Computed values

## H2 adsorbed on the Mo(110) surface precovered with 12.5 × 10^14 CO/cm², lateral cell area: 1.12 nm²
RPBE//rev-vdW-DF2 results
remark: a rough estimate, and no saddle
energy barrier for the molecule to penetrate the adlayer, relative to the gas phase: 0.83 eV